Calculated properties

Crystal & Space group & System & Functional & Remark & Result \\
\hline
wurtzite Al$_{0.86}$Sc$_{0.14}$N(0001) capacitor with shorted MoSi$_2$(110) electrodes & - & 8 cation planes thick, ordered alloy with zigzag chains of the rarer cation, tetragonal MoSi2 strained to fit the film, abrupt single-domain model & r²SCAN+rVV10 & not checked against measurements & minimum in-plane principal strain applied to the electrode to match the film (positive for tension) 6.9 %; major principal strain imposed on the electrode to fit the film (positive in tension) 7.5 % \\
Si & Fd$\bar{3}$m, no. 227 & interstitial Si at the full screw dislocation core, Burgers vector 1/2⟨110⟩, line along ⟨110⟩, core structure: glide set, reconstructed with a double period, one defect per 15.4 Å of line & r²SCAN & this method missed its lab check; may include the metastable core's own relaxation; the clean core has a lower form & binding energy to the dislocation (positive = attractive) for a mid-gap Fermi level, charge state 0 at the core and +2 in the bulk 2.50 eV; defect–dislocation binding energy for q = 0, positive for attraction 2.62 eV; defect–dislocation binding energy for q = -1, positive for attraction 2.90 eV \\
AlH(CH$_3$)Cl_ads → AlH(CH$_3$)_ads + Cl_ads on aluminum-terminated NiAl(100) & - & - & RPBE//rev-vdW-DF2 & this method puts whole depositions too far uphill & reaction energy relative to isolated adsorbed species, without coadsorbate interactions -0.35 eV \\
otherwise hydrogen-terminated 4H-SiC(11$\bar{2}$0) surface & - & reaction SiH2(g) + CH3* → CH2(SiH3)* (insertion in a surface bond) at a surface Si atom, H on an adjacent C atom, 1.07 nm² surface cell & HSE06-D3(BJ)//r²SCAN+rVV10 with a CCSD(T) cluster correction & not checked against measurements & ΔE$_{ads}$ of the pre-reaction complex (negative when bound) -0.38 eV; energy of reaction from isolated reactants to product -2.63 eV \\